Calculated properties

1. SnCl2 + Al(CH3)3 → Sn(CH3)Cl + Al(CH3)2Cl (gas-phase ligand exchange): CCSD(T)//ωB97X-D3(BJ) (remark: not checked against measurements) enthalpy of reaction at 298 K -21.3 kJ/mol
2. silicon (Si), migration of the N_Si–V_Si pair, path: the lowest for long-range travel, charge -1: HSE06 (remark: the same calculation in r2SCAN missed its lab check) lowest principal value of the elastic dipole difference, saddle point minus orientation-averaged ground state (positive = expansive) -15.1 eV, intermediate principal component of the activation elastic dipole, saddle point minus orientation-averaged ground state (positive if it expands the crystal) 8.4 eV, highest principal value of the activation elastic dipole tensor (saddle point minus orientation-averaged ground state, positive for expansion) 19.9 eV
3. pristine Ru(0001), surface Ru atom (bonded to 9 Ru, and to N of the adsorbate; 0.1 Å above the adsorbate-free surface's top heavy atom; one of 2 alike) beside reacted SiH(NMe2)3 (split into C6H18N3Si (on Ru) and H (on Ru)), adsorbed at an areal density of 0.99/nm²: r2SCAN ΔSCF on r2SCAN+rVV10 geometries (remark: its lab check passed, but had no case like this; other products may be lower) Ru 3d5/2 core-level binding energy relative to EF (calibrated against one experimental peak) 279.84 eV, binding energy offset of the ruthenium 3d5/2 photoemission peak from the substrate's own peak -0.15 eV, initial-state contribution to the Ru 3d5/2 core-level shift relative to the substrate peak -0.13 eV, relaxation contribution to the Ru 3d5/2 chemical shift with respect to the substrate peak -0.02 eV
4. breakup of the free negative ion HfF2Cl2⁻ into HfFCl2 and F⁻ fragments: ωB97M-V//ωB97X-D3(BJ) (remark: not checked against measurements) dissociation energy at 0 K 4.37 eV